Computed values

r²SCAN + T-matrix predicts that Pt on C's site in 3C-SiC (F-43m) (charge +2) (remark: not checked against measurements; the defect's scattering is probably a little low; a weak resonance can come from the cell's size) has a frequency of resonant phonon scattering of 2.7 THz. HSE06 (partly with r²SCAN force constants) + T-matrix predicts that substitutional Te in cubic diamond (C) (defect charge of +2) (remark: not checked against measurements; from a small supercell, whose images affect the defect strongly) has a frequency of resonant phonon scattering of 6.6 THz.